According to DFT-PBEsol, SiPb [I-4m2, tetragonal] has a ρ_calc of 8.380 g cm⁻³, a mean nearest-neighbor separation of 2.853 Å, a unit-cell edge length a of 5.494 Å, a c of 3.089 Å and a Pb-site bond length averaged over the 6 nearest neighbours of 2.932 Å.
According to DFT-PBE, Ni2Ag3 [P-3m1, trigonal] has a ρ_calc of 8.909 g cm⁻³, a mean nearest-neighbor separation of 2.564 Å, a unit-cell edge length a of 4.267 Å, a c of 5.213 Å and an avg. 1NN shell distance (Ag site) of 2.784 Å.
According to DFT-r2SCAN, Ca2OsO4 [Cmce, orthorhombic] has a ρ_calc of 6.207 g cm⁻³, a mean nearest-neighbor separation of 2.080 Å, a unit-cell edge length a of 12.52 Å, a cell length b of 5.346 Å, a c of 5.346 Å and an Os-site bond length averaged over the 6 nearest neighbours of 1.999 Å.
According to DFT-PBEsol, Zr2VNb2N5 [R3m, rhombohedral] has a ρ_calc of 7.676 g cm⁻³, a mean nearest-neighbor separation of 2.178 Å, a unit-cell edge length a of 3.114 Å, a c of 37.80 Å and a V-site bond length averaged over the 6 nearest neighbours of 2.111 Å.
At the DFT-PBEsol level, MgZn4CdSe6 [C2, monoclinic] shows a ρ_calc of 5.041 g cm⁻³, a mean nearest-neighbor separation of 2.467 Å, a unit-cell edge length a of 12.89 Å, a cell length b of 5.787 Å, a c of 8.117 Å and a conventional unit-cell parameter β of 108.4 °.
According to rev-vdW-DF2, Mn2Sb2Te5 [P-3m1, trigonal] (AFM, alternating (10-11) planes) has a ρ_calc of 6.402 g cm⁻³ and a mean nearest-neighbor separation of 2.929 Å.
According to DFT-PBEsol, CoTi [R-3m, rhombohedral] has a ρ_calc of 6.801 g cm⁻³, a mean nearest-neighbor separation of 2.486 Å, a unit-cell edge length a of 2.838 Å, a c of 11.21 Å and a shortest interatomic distance involving Co of 2.486 Å.
According to DFT-PBE, Cu2SnGeO6 [R3] has a ρ_calc of 6.265 g cm⁻³, a mean nearest-neighbor separation of 1.981 Å, a unit-cell edge length a of 5.215 Å, a c of 13.99 Å and a Cu-site bond length averaged over the 6 nearest neighbours of 2.151 Å.
According to DFT-PBE, rutile-type ZrO2 has a ρ_calc of 5.200 g cm⁻³, a mean nearest-neighbor separation of 2.118 Å, a unit-cell edge length a of 4.907 Å, a c of 3.268 Å and a shortest interatomic distance involving Zr of 2.118 Å. As measured, ZrO2 (monoclinic, P21/c) has a density of 5.83 g/cm³ (theoretical density).
At the DFT-PBEsol level, LaAs3O8 [Cm, monoclinic] shows a ρ_calc of 5.411 g cm⁻³, a mean nearest-neighbor separation of 1.837 Å, a unit-cell edge length a of 13.50 Å, a cell length b of 3.833 Å, a c of 5.835 Å and a conventional unit-cell parameter β of 91.81 °.
According to DFT-PBE, Al4P2AsSb [R3m, rhombohedral] has a ρ_calc of 3.218 g cm⁻³, a mean nearest-neighbor separation of 2.439 Å, a unit-cell edge length a of 4.054 Å, a c of 39.87 Å and an Al-site bond length averaged over the 4 nearest neighbours of 2.489 Å.
At the DFT-PBEsol level, Pb4Zn4S7Se [Cm, monoclinic] shows a ρ_calc of 6.132 g cm⁻³, a mean nearest-neighbor separation of 2.429 Å, a unit-cell edge length a of 15.54 Å, a cell length b of 7.907 Å, a c of 6.143 Å and a conventional unit-cell parameter β of 90.19 °.
At the DFT-PBEsol level, ErSbO4 [I-4m2] shows a ρ_calc of 6.615 g cm⁻³, a mean nearest-neighbor separation of 2.019 Å, a unit-cell edge length a of 3.995 Å, a c of 11.10 Å and a Sb-site bond length averaged over the 6 nearest neighbours of 2.012 Å.
At the DFT-PBEsol level, Sc4HgPb [P-6m2, hexagonal] shows a ρ_calc of 7.351 g cm⁻³, a mean nearest-neighbor separation of 2.941 Å, a unit-cell edge length a of 4.989 Å, a c of 6.159 Å and a Hg-site bond length averaged over the 11 nearest neighbours of 3.125 Å.
At the DFT-PBEsol level, TaMo [Cmmm, orthorhombic] shows a ρ_calc of 14.06 g cm⁻³, a mean nearest-neighbor separation of 2.733 Å, a unit-cell edge length a of 3.196 Å, a cell length b of 4.616 Å, a c of 4.433 Å and a Ta-site bond length averaged over the 8 nearest neighbours of 2.770 Å.
At the DFT-PBE level, Pb2ZrNbO6 [R3m, rhombohedral] shows a ρ_calc of 8.056 g cm⁻³, a mean nearest-neighbor separation of 2.152 Å, a unit-cell edge length a of 5.845 Å, a c of 14.52 Å and a Nb-site bond length averaged over the 6 nearest neighbours of 2.035 Å.